First-principles data

## Nb6BiSb (F4132), (311) surface
r²SCAN results
surface energy: 1.9 J m⁻²

## monoclinic bismuth antimonide (BiSb) (C2/m), (100) surface plane
r²SCAN+D4 results
surface energy: 0.2 J m⁻²

## cubic Zn2Mn(311) (Fd-3m)
r²SCAN results
surface energy: 1.3 J m⁻²

## tetragonal indium orthovanadate (InVO4) (I4_1/amd), (100) surface plane
r²SCAN results
surface energy: 0.6 J m⁻²

## triclinic BaHg2As2O8(011) (P-1)
r²SCAN results
surface energy: 0.3 J m⁻²

## orthorhombic Mn5SiO12(310) (Cmmm)
r²SCAN+U results
surface energy: 1.5 J m⁻²

## TiNbFe4Sn2 (P4/mmm), (112) surface
r²SCAN results
surface energy: 1.7 J m⁻²

## rhombohedral Ni3CaGeO8(01-15) (R-3m)
r²SCAN results
surface energy: 0.8 J m⁻²